Computed values

Crystal & Space group & Case & measured & Functional & Remark & Result \\
\hline
PuRh3 & Pm-3m, no. 221 & +2.4% (111) biaxial strain & unstrained PuRh3 (AuCu3 type, Pm-3m): band gap 0 eV (metallic, no gap) & hybrid DFT (HSE06) & - & calculated band gap 0.0 eV \\
C10H8Br2F2Sb2Pt & P-1, no. 2 & - & - & GAM & - & calculated lowest direct band-gap energy E_dir 0.374 eV \\
hexagonal ZrO & P-62m, no. 189 & - & - & SCAN & doubtful: it includes the strain energy of another functional's geometry & formation energy from the elements -3.0 eV/atom \\
C22H18Cl2N2Pd & P-1, no. 2 & at a pressure of 6 GPa & - & r²SCAN+rVV10 & - & calculated band gap 2.6 eV \\
GeSe & Pmma, no. 51 & - & GeSe (Pnma): formation enthalpy -50.3 kJ/mol (298.15 K) & MACE-MPA-0 (machine-learned potential) & doubtful: it includes the strain energy of another functional's geometry & formation energy from the elements -0.2 eV/atom \\
LaFAt2 & R3m & - & - & vdW-DF2 & - & wavenumber of the lowest-lying optical phonon at the Brillouin zone centre (negative if imaginary) 44.70 cm^-1 \\
TaMoReSe6 & Cm, no. 8 & - & - & r²SCAN+D3(BJ) & - & shortest bond length from Ta to its first coordination sphere 2.554 Å; longest center-to-vertex distance in the Ta coordination polyhedron 2.574 Å \\
Ta2Mn2Cr3Ru & Pmmm, no. 47 & lattice fixed to that of Mn2V2Cr3Ru & - & DFT-PBEsol & - & average distance from each atom to its closest neighbor 2.451 Å; mean distance between the tantalum site and the 14 closest atoms 2.650 Å \\